Computed values

* amorphous InGaZnO₄ bearing 6.9 OH groups per square nanometer, C atom (in a molecule with no bond to the surface; bonded to O and Mo; one of 6 alike) of intact adsorbed Mo(CO)6, surface coverage 0.86 nm⁻²: r²SCAN+rVV10 (remark: one small patch, and a learned potential made the glass; the surface is metastable, as it has a lower form) bond length C-O 1.14 Å, bond length C-Mo 2.05 Å, height above the adsorbate-free surface's top heavy atom 4.1 Å